Calculated properties

PBEsol on r2SCAN geometries predicts that Si in solid solution in cubic TaC [Fm-3m] (chemical potentials bounded by the elemental phases or spontaneous vacancy formation, competing compounds not considered) (remark: not checked against measurements) has an equilibrium activation energy for diffusion by the interstitial mechanism, relative to its most stable site (Ta-rich limit) of 7.99 eV and an equilibrium activation energy for diffusion by the interstitial mechanism, relative to its most stable site (C-rich limit) of 8.42 eV. optB88-vdW//rev-vdW-DF2 gives SiH3N(C(CH3)(NCH3))(CH3) on a (111)-oriented Cu surface (remark: the same calculation in rev-vdW-DF2 missed its lab check on binding energies; some starts fell apart, so it may be short-lived) a ΔG_ads (harmonic approximation, 200 °C, 10 Pa) of 0.64 eV, a ΔG_ads (harmonic approximation, 300 °C, 10 Pa) of 0.95 eV and a ΔG_ads (harmonic approximation, 400 °C, 10 Pa) of 1.26 eV. transition-state theory on rev-vdW-DF2//r2SCAN+rVV10 gives tricarbonyl(trimethylenemethane)ruthenium adsorbed on a full inhibitor layer of butylphosphonic acid (bound by BuPO3H2 → PC4H10O3* + ½ H2; 5.4 per nm²) on clean W(110) (A = 1.48 nm², P = 10 Pa) (remark: not checked against measurements; with estimated vibrations) a log₁₀ of the equilibrium fractional surface coverage of the undissociated molecule at 250 °C, reactions excluded of -11.0. transition-state theory on r2SCAN+rVV10 predicts that the reaction Ru(PhEt)(Et-chd) → Ru(PhEt)* + Et-chd (Ru(PhEt)(Et-chd) = (1-ethyl-1,4-cyclohexadiene)(ethylbenzene)ruthenium) at a full inhibitor layer of acetylacetone (enol) (bound by Hacac + NH2* → C5H7O2* + NH3; 3.4 per nm²) on amorphous Si3N4 with 4.3 NH2 and 4.3 NH per nm² (1.16 nm² cell, gas at 10 Pa) (remark: not checked against measurements; crowded by its periodic images; from a constrained structure, not a true saddle; its edge-sharing tetrahedra may be unusually reactive; one patch of a glass that a learned potential made; the slab has a lower form; with estimated vibrations) has a log10(A / s⁻¹) for the reaction from the adsorbed state at 250 °C of 16.0 and a log10 k_fwd (k_fwd in s⁻¹, adsorbed reactant) at 250 °C of -38.3. r2SCAN predicts that C segregant at the N-terminated Mo(110)/WC-type TaN(0001) coincidence interface (lowest-energy interstitial position, area per solute 1.05 nm², commensurate at 15:14 surface cells, twist angle of 0.4°, in-plane strains of 1.4% and -0.7% in TaN) (remark: not checked against measurements; an idealized interface, with no sites tried inside the TaN) has an energy change on moving the solute from an interstitial site in bulk Mo to the segregation site of -2.09 eV. LAK on r2SCAN geometries gives an O atom (bonded to 2 Ga and 1 Zn; 3.55 Å from the defect) at an O vacancy holding one H (charge -1; as H on metal; the missing O was bonded to 2 In, 1 Ga and 1 Zn; nearest metals Zn at 1.6 Å, In at 2.0 Å, In at 2.7 Å, Ga at 3.3 Å and Zn at 3.4 Å) in underdense amorphous InGaZnO4 of density 5.53 g/cm³ (remark: such values missed their lab check; a learned potential made the glass; metals trap two of the electrons, and in HSE06 such forms are almost never as stable as charge +1; includes a lasting rearrangement of the glass) a C_Q (e²qQ/h) of ¹⁷O of 5.57 MHz. r2SCAN+rVV10 gives an isolated slab with 6 metal-atom layers built from bulk ferroelectric Pca21 ZrO2 in the (100) orientation (clean slab at +3% equibiaxial strain, polar axis along [001]) (remark: not checked against measurements) a σ11 for bulk material strained to match the film (axis 1 along the 5.21 Å in-plane cell edge, tension positive) of 12.61 GPa, a tension-positive in-plane stress of the strain-matched bulk at right angles to the 5.21 Å cell edge of 12.97 GPa and a σ12 magnitude for bulk material strained to match the film (axis 1 along the 5.21 Å cell edge, axis 2 in-plane) of 0.01 GPa. transition-state theory on HSE06-D3(BJ)//r2SCAN+rVV10 gives MoOCl4 adsorbed on amorphous SiO2 with 4.1×10¹⁴ OH/cm² (1.45 nm² of surface per supercell) (remark: not checked against measurements; one patch of a glass that a learned potential made; the slab has a lower form) an activation energy for molecular desorption from the Arrhenius equation at 250 °C of 0.87 eV, a decadic logarithm of the molecular desorption rate constant in s⁻¹ at 150 °C of 7.0, a decadic logarithm of the molecular desorption rate constant in s⁻¹ at 250 °C of 9.0, a decadic logarithm of the molecular desorption rate constant in s⁻¹ at 350 °C of 10.4 and a decadic logarithm of the molecular desorption rate constant in s⁻¹ at 450 °C of 11.3. LAK ΔSCF on r2SCAN geometries gives a metal with a share of the trapped electrons at interstitial H (charge -1; with two electrons trapped on metals) in a-InGaZnO (In:Ga:Zn = 5:1:6) (remark: not checked against measurements; a learned potential made the glass; without the cell's charged background, about 0.2 eV higher per unit of positive charge; most sites may ionize in a larger cell; some sites aren't minima in HSE06; most sites include a lasting rearrangement of the glass; most sites are probably less stable than at charge +1) an average In 3d binding energy shift for 17 sites occupied by In, with respect to the In average in the defect-free film of -0.37 eV, a lowest shift in In 3d core-electron binding energy (ΔCEBE) among 17 indium sites, measured from the indium mean in the defect-free film of -0.64 eV, an In 3d core-level binding energy shift relative to the In average in the defect-free film (maximum over 17 sites where the atom is In) of -0.10 eV, a site-averaged In 3d CLS in 3-fold oxygen coordination (9 sites, site BE minus mean In BE in the defect-free film) of -0.39 eV, a site-averaged In 3d CLS in 4-fold oxygen coordination (8 sites, site BE minus mean In BE in the defect-free film) of -0.35 eV and an average Zn 2p binding energy shift for 7 sites occupied by Zn, with respect to the Zn average in the defect-free film of -0.15 eV. HSE06 on r2SCAN geometries gives an O atom (bonded to 2 In and 1 Zn; to 2 In and 2 Zn without the defect; 2.81 Å from the defect) at an O vacancy (charge +2; the missing O was bonded to 1 In, 1 Ga and 2 Zn; nearest metals Zn at 2.4 Å, In at 2.4 Å, Zn at 2.6 Å, Ga at 2.8 Å and Ga at 3.6 Å) in amorphous In-Ga-Zn oxide (In:Ga:Zn = 1:1:2) (remark: such values missed their lab check; a learned potential made the glass; includes a lasting rearrangement of the glass) a C_Q (e²qQ/h) of ¹⁷O of 5.00 MHz. r2SCAN + Boltzmann transport with a constant mean free path gives cubic Ti2ZrH4 [Fd-3m] (r2SCAN lattice parameters and atomic positions) (remark: this method missed its lab check; its Fermi surface is small, so slight doping could change this greatly; the bands' parts of the mean Hall coefficient nearly cancel, so unequal scattering could change even its sign) a 295 K ordinary Hall coeff. (low field, − for electrons, + for holes) of 44.8 ×10⁻¹⁰ m³/C. ωB97M-V//ωB97X-D3(BJ) gives the V(SiH3)Cl2 + Cl channel of gas-phase V(SiH3)Cl3 dissociation (remark: not checked against measurements) an energy required to break the bond at T = 0 K of 3.33 eV. r2SCAN+rVV10 with PBEsol's Born charges and ε∞ predicts that rock-salt MgO with 2 Be for Mg in 16 formula units (one quasi-random cell, (001) film at -1% biaxial strain, space group P1, pseudocubic axes a ≤ b, single domain at 0 K and fixed strain) (remark: not checked against measurements; r2SCAN+rVV10 missed a lab check of how strain shifts anatase's soft mode; r2SCAN+rVV10 misses the rise in permittivity seen in real (Be,Mg)O films) has a through-thickness polarization induced by a 1 MV/cm field (polarity with the stronger response) of 0.82 μC/cm2 and a dielectric energy storage density under 1 MV/cm perpendicular to the film for the softer field sign of 0.41 J/cm³. rev-vdW-DF2 gives one Zn atom on a free-standing pristine NbS2 monolayer with the trigonal prismatic 1H structure (remark: the same calculation in r2SCAN+rVV10 missed its lab check) an E_bind at the most favourable binding site, free-atom reference, positive when bound of 1.16 eV, a ΔETS for atom permeation, referenced to the gas-phase atom of 2.09 eV, a relative energy of the deepest site (zero: Zn atom in its bulk) of -0.06 eV and an ETS for penetration vs. bulk Zn of 3.20 eV. binary-encounter-Bethe (BEB) theory on Hartree-Fock orbitals with an ωB97M-V threshold predicts that gaseous TiF3(NH2) (name: amidotrifluorotitanium) (remark: not checked against measurements; Hartree-Fock's electronic state may differ from DFT's) has a total cross section for ionization by electron impact at 100 eV of 7.78 Å², a total cross section for ionization by electron impact at 200 eV of 7.10 Å², a total cross section for ionization by electron impact at 500 eV of 4.67 Å² and a total cross section for ionization by electron impact at 1000 eV of 2.97 Å². r2SCAN+rVV10//rev-vdW-DF2 predicts that a (111) slab of orthorhombic HfSi [Pnma] (outer planes as cut: Si/Hf/Si/Hf at depths of 0.0/0.7/0.8/1.1 Å, axes: 6.9 × 3.8 × 5.2 Å) (remark: not checked against measurements) has an E_surf of 2.16 J m-2. PBE0-D3(BJ)/SMD//B3LYP-D4 gives OH⁻-induced Si–H bond rupture in Si(SiH3)2F-H (a molecular model of silicon) in aqueous media (3 added explicit waters, c(etchant) = 1 mol/L, along the associative path) (remark: this method missed its lab check; in ωB97M-V/SMD it lies below a neighboring minimum, so is no barrier from that side) a free energy of activation from the separated reactants to the first transition state at 25 °C (Si–O bond formation with 2 hydrogen transfers) of 32.3 kJ/mol. B2GP-PLYP-D3(BJ)//ωB97X-D3(BJ) gives the gas-phase dissociation Ni(CO)3(thf) → Ni(CO)2(thf) + CO (thf: tetrahydrofuran) (remark: not checked against measurements) an energy required to break the bond at T = 0 K of 1.38 eV. LAK on r2SCAN geometries predicts that an In atom (neighbours O at 2.12, 2.18, 2.26, 2.27, 2.31 and 2.37 Å; nearest metal In at 3.26 Å; 5.87 Å from the defect) at an O vacancy holding one H (charge 0; as H on metal; the missing O was bonded to 2 In and 1 Ga; nearest metals Ga at 1.9 Å, In at 2.2 Å, In at 2.3 Å, In at 3.4 Å and In at 3.5 Å) in amorphous In-Ga oxide (In:Ga = 2:1) (remark: not checked against measurements; a learned potential made the glass; the isotropic part lacks core polarization; this form is never the stable one in HSE06) has a ¹¹⁵In hyperfine tensor average (Axx + Ayy + Azz)/3 of 38.8 MHz, an A_min(¹¹⁵In) (hyperfine principal value of smallest magnitude) of 38.0 MHz, a ¹¹⁵In HFCC (intermediate-magnitude principal component) of 38.0 MHz and a ¹¹⁵In hyperfine coupling tensor principal component (largest in magnitude) of 40.3 MHz. transition-state theory on optB88-vdW//r2SCAN+rVV10 gives the reaction MoO2(acac)2 → C10H13MoO6* + H* (by C-H scission; MoO2(acac)2 = bis(acetylacetonato)dioxomolybdenum) on clean Mo(110) (A = 1.54 nm², P = 10 Pa) (remark: r2SCAN+rVV10 missed its lab check on sticking probabilities; other bonds change too) a common logarithm of the rate coefficient for the reverse process (per second) at 250 °C of 4.5 and a log10 of the reaction probability per surface collision at 250 °C of 0.0. HSE06-D3(BJ)//r2SCAN+rVV10 gives the reaction GaCH3(g) + H* → GaH(CH3)* (insertion in a surface bond) at a surface P atom on H-covered InP(001)-2×2 (every dimer bearing a single H, lateral cell area of 1.39 nm²) (remark: not checked against measurements) an adsorption energy prior to reaction, negative for binding of -0.87 eV and an E_rxn (product vs. separated reactants) of -1.74 eV. r2SCAN+rVV10 gives an isolated slab with 12 metal-atom layers built from bulk ferroelectric Pca21 Hf0.5Zr0.5O2 in the (011) orientation (c as the polar axis, Hf layers alternating with Zr layers, 37 Å² surface cell with 3 H2O added to each side and 1 H⁺ removed from the positive side and placed on the negative side) (remark: not checked against measurements; some molecules are loosely bound and turn easily; sensitive to the arrangement of H; the k-mesh can miss a band edge) a surface ionization energy at the positive end of the polarization of 6.45 eV, an IP on the negative side of the polarization of 6.42 eV, an electron affinity (positive polarization face) of 2.05 eV, an EA (negative polar face) of 2.02 eV and a calculated energy gap (counting any surface states) of 4.40 eV. r2SCAN predicts that polar Pca2₁ HfO2 containing Zn on 9.38% of cation sites together with compensating O-site vacancies on 4.69% of O sites (zero external stress, one Hf29Zn3O61 SQS supercell, one domain, index 1 for the long axis and 3 for the polar axis, pointing along P relative to fluorite) (remark: not checked against measurements) has a piezoelectric charge coefficient (d33) of -1.5 pm/V, a piezoelectric charge coefficient (d31) of -0.2 pm/V, a piezoelectric charge coefficient (d32) of -1.8 pm/V, a piezoelectric charge coefficient (d15) of 1.4 pm/V, a piezoelectric charge coefficient (d24) of 11.3 pm/V and a thin-film piezoelectric coefficient d33,f along c, substrate-clamped of -2.21 pm/V. RPBE//PBE0-D3(BJ) predicts that the gas-phase reaction Al(CH3)F2 → AlF + CH3F (remark: not checked against measurements) has a 298 K enthalpy of reaction of 306.0 kJ/mol. HSE06 predicts that a Si atom (bonded to 4 O at 1.57 to 1.77 Å; 2.1 Å from the defect's centre; 5.9 Å into the amorphous SiO2 from the interface) at an O vacancy (charge +2; 4.4 Å into the amorphous SiO2 from the interface) in a stack of bilayer model 2 of a-SiO2 on top of a-InGaZnO4 (remark: one small model of the interface; not converged with the cell's size) has a ground-state IAO charge of Si of 1.85 e. PBEsol + harmonic transition-state theory on rescaled r2SCAN geometries and vibrations predicts that interstitial P diffusion in cubic Rh [Fm-3m] (remark: not checked against measurements; the small cell strains the saddle, raising its energy; most of the impurity would be trapped at vacancies, so a measured diffusivity would be lower) has a log₁₀ D (D in m²/s) at 100 °C of -36.1, a log₁₀ D (D in m²/s) at 400 °C of -22.7, a log₁₀ D (D in m²/s) at 800 °C of -16.5, an activation energy for diffusion from the Arrhenius slope at 400 °C of 2.22 eV and a common logarithm of the diffusion frequency factor D₀ in m²/s at 400 °C of -6.1. HSE06 gives N on O's site in amorphous In-Ga-Zn oxide (In:Ga:Zn = 4:1:1) (at an O site originally bonded to In at 2.11 Å, In at 2.11 Å, In at 2.11 Å) (remark: a learned potential made the glass; not checked against measurements, and a related check on crystals missed; one site in one model; may include the glass's own relaxation) a (+/-) defect level above the top of the valence band of 1.33 eV. LAK on r2SCAN geometries predicts that Mg-doped InP (F-43m, 7.3×10²⁰ cm⁻³, 3.7% of In sites substituted) (ordered doping with neutral centers, lattice parameters constrained to undoped r2SCAN+rVV10 values, excluding spin-orbit coupling) (remark: the same calculation in HSE06 missed its lab check) has a calculated ΔEg on doping (host-like band edges) of 0.039 eV. harmonic transition-state theory on RPBE//rev-vdW-DF2 gives CH2CHCCH2O(a) → CHCHCCH2O(a) + H(a) on the Ru(10-11) facet a log10 kf(200 °C) in s⁻¹ of 10.9, a log10 kf(300 °C) in s⁻¹ of 11.3, a log10 kf(400 °C) in s⁻¹ of 11.7 and a log10 of the backward rate constant in site⁻¹ s⁻¹ at 300 °C and unit coverages of 8.5. r2SCAN+rVV10 with HSE06 band edges gives a Ti_i center in 2H-WSe2 (remark: a lower state may be missing; such peaks were too low in GaN) a luminescence band maximum for radiative capture of a hole by the defect with charge +1 of 0.85 eV. PBEsol on HSE06 geometries gives Se on Si's site next to a vacancy of Si in diamond cubic Si [Fd-3m] (charge 0, spin 1, about C3v symmetry) (remark: the ground state is unsure) a total selenium spin population of 0.02 electrons and a total silicon spin population of 1.98 electrons. PBEsol gives the interface between hcp Ti(0001) and hcp Ru(0001) (bottom layer named first, 13:16 surface-cell coincidence, residual strain ≤ 1.1%, close-packed rows at 14° to those of the preceding crystal) (remark: the same calculation in r2SCAN missed its lab check; an idealized interface) a Wad (Ru on Ti) of 5.29 J m-2.